| crystal | system | theory | effective coordination number of nitrogen | mean N bond length [angstrom] |
|---|---|---|---|---|
| wurtzite-type AlN with magnesium substituted on 8.33% and hafnium on 8.33% of the cation sites | (0001)-oriented film at +2% biaxial strain, single Al40Mg4Hf4N48 special quasirandom structure | r2SCAN+rVV10 | 3.9 | 1.931 |
| zinc and hafnium co-doped zinc blende AlN, 16.7 at.% Zn and 16.7 at.% Hf on the cation sublattice | stress-free, Al32Zn8Hf8N48 SQS supercell, one configuration | r2SCAN+rVV10 | 3.9 | 1.936 |
| wurtzite AlN with B on 8.33% of the cation sites and Lu on 8.33% of the cation sites | stress-free, one quasi-random Al40B4Lu4N48 cell | r2SCAN+rVV10 | 3.6 | 1.853 |
| zinc blende Al0.67Sc0.33N with In on 16.7% of the cation sites | stress-free, one quasi-random Al24Sc16In8N48 cell | r2SCAN+rVV10 | 3.8 | 1.988 |
| wurtzite AlN with Ca on 25% of the cation sites and Si on 25% of the cation sites | stress-free, one quasi-random Al24Ca12Si12N48 cell | r2SCAN+rVV10 | 2.9 | 1.847 |
| zinc blende GaN with Zn on 8.33% of the cation sites and Ta on 4.17% of the cation sites | stress-free, one quasi-random Ga42Zn4Ta2N48 cell | r2SCAN+rVV10 | 3.9 | 1.951 |
| Al0.67Sc0.33N in the flat-layer P6_3/mmc-type hexagonal structure (planarity imposed), 16.7% of cation sites occupied by B | on a wurtzite-phase (0001) template at -1% epitaxial strain, single quasirandom Al24Sc16B8N48 supercell | r2SCAN+rVV10 | 2.4 | 1.715 |
| zinc-blende-type Al0.75Sc0.25N alloyed with Y at a cation fraction of 16.7% | stress-free, Al28Sc12Y8N48 SQS supercell, one configuration | r2SCAN+rVV10 | 3.7 | 1.981 |
| planar-constrained hexagonal h-GaN with 25% of the cations replaced by Zn and 12.5% by Nb | stress-free, Ga30Zn12Nb6N48 SQS supercell, one configuration | r2SCAN+rVV10 | 3.7 | 1.975 |
| wurtzite-type GaN with magnesium substituted on 25% and silicon on 25% of the cation sites | stress-free, Ga24Mg12Si12N48 SQS supercell, one configuration | r2SCAN+rVV10 | 3.5 | 1.884 |
| planar-constrained hexagonal h-GaN with 16.7% of the cations replaced by Mg and 16.7% by Si | stress-free, Ga32Mg8Si8N48 SQS supercell, one configuration | r2SCAN+rVV10 | 3.6 | 1.925 |
| Ga0.75Sc0.25N in the flat-layer P6_3/mmc-type hexagonal structure (planarity imposed), 8.33% of cation sites occupied by In | stress-free, Ga32Sc12In4N48 SQS supercell, one configuration | r2SCAN+rVV10 | 4.0 | 2.031 |
| Ga0.75Sc0.25N in the NaCl (B1) structure containing 4.17% yttrium on the metal sites | stress-free, Ga34Sc12Y2N48 SQS supercell, one configuration | r2SCAN+rVV10 | 5.9 | 2.154 |
| zinc-blende-type Ga0.75Sc0.25N alloyed with Gd at a cation fraction of 16.7% | stress-free, Ga28Sc12Gd8N48 SQS supercell, one configuration | r2SCAN+rVV10 | 3.8 | 2.024 |
| rock-salt GaN co-doped with 16.7 at.% Zn and 16.7 at.% Si (cation basis) | stress-free, Ga32Zn8Si8N48 SQS supercell, one configuration | r2SCAN+rVV10 | 5.4 | 2.057 |
| Pbcn-HfO2 containing 6.25 at.% Ta (cation basis) and 3.12 at.% N (anion basis) | stress-free, Hf30Ta2O62N2 SQS supercell, one configuration | r2SCAN+rVV10 | 2.5 | 1.993 |
| wurtzite-type AlN with strontium substituted on 4.17% and tin on 4.17% of the cation sites | stress-free, Al44Sr2Sn2N48 SQS supercell, one configuration | r2SCAN+rVV10 | 3.8 | 1.903 |
| boron-doped wurtzite Al0.75Sc0.25N (8.33% of cation sites) | stress-free, Al32Sc12B4N48 SQS supercell, one configuration | r2SCAN+rVV10 | 3.2 | 1.833 |
| planar-constrained hexagonal h-GaN with 8.33% of the cations replaced by Ca and 8.33% by Si | stress-free, Ga40Ca4Si4N48 SQS supercell, one configuration | r2SCAN+rVV10 | 3.7 | 1.960 |
| Ge-substituted Al0.75Sc0.25N in the zinc blende structure, 18.8% of cation sites, charge-balanced by empty cation sites (6.25% of cation sites) | stress-free, Al24Sc12Ge9N48 SQS supercell, one configuration | r2SCAN+rVV10 | 3.5 | 1.918 |
| layered hexagonal (held flat) Al0.75Sc0.25N with In on 8.33% of the cation sites | stress-free, one quasi-random Al32Sc12In4N48 cell | r2SCAN+rVV10 | 4.5 | 2.013 |
| wurtzite-type AlN with zinc substituted on 8.33% and titanium on 8.33% of the cation sites | (0001)-oriented film at +2% biaxial strain, single Al40Zn4Ti4N48 special quasirandom structure | r2SCAN+rVV10 | 3.9 | 1.917 |
| HfO2 (polar orthorhombic, No. 29) doped with V on 3.12% of cation sites and N on 1.56% of anion sites | stress-free, Hf31VO63N SQS supercell, one configuration | r2SCAN+rVV10 | 1.0 | 1.644 |
| layered hexagonal (held flat) Al0.67Sc0.33N with Ca on 18.8% of the cation sites and compensating vacancies on 6.25% of the N sites | stress-free, one quasi-random Al23Sc16Ca9N45 cell | r2SCAN+rVV10 | 3.9 | 2.031 |
| Al0.75Sc0.25N constrained to the flat-layered hexagonal structure and containing 18.8% Ca on a cation basis plus compensating V_N on 6.25% of the N sublattice | stress-free, Al27Sc12Ca9N45 SQS supercell, one configuration | r2SCAN+rVV10 | 3.9 | 2.005 |
| rock salt Al0.83Sc0.17N with Gd on 16.7% of the cation sites | stress-free, one quasi-random Al32Sc8Gd8N48 cell | r2SCAN+rVV10 | 5.1 | 2.104 |
| wurtzite-type GaN with calcium substituted on 25% and zirconium on 25% of the cation sites | stress-free, Ga24Ca12Zr12N48 SQS supercell, one configuration | r2SCAN+rVV10 | 3.4 | 2.027 |
| Al0.75Sc0.25N in the NaCl (B1) structure containing 2.08% yttrium on the metal sites | stress-free, Al35Sc12YN48 SQS supercell, one configuration | r2SCAN+rVV10 | 5.8 | 2.084 |
| layered hexagonal (held flat) Al0.67Sc0.33N with Gd on 2.08% of the cation sites | stress-free, one quasi-random Al31Sc16GdN48 cell | r2SCAN+rVV10 | 4.5 | 2.021 |
| zinc blende AlN with Ca on 12.5% of the cation sites and Ti on 12.5% of the cation sites | stress-free, one quasi-random Al36Ca6Ti6N48 cell | r2SCAN+rVV10 | 3.6 | 1.915 |
| wurtzite-type AlN with zinc substituted on 25% and hafnium on 25% of the cation sites | stress-free, Al24Zn12Hf12N48 SQS supercell, one configuration | r2SCAN+rVV10 | 3.8 | 1.961 |
| wurtzite Ga0.75Sc0.25N with B on 8.33% of the cation sites | stress-free, one quasi-random Ga32Sc12B4N48 cell | r2SCAN+rVV10 | 3.2 | 1.861 |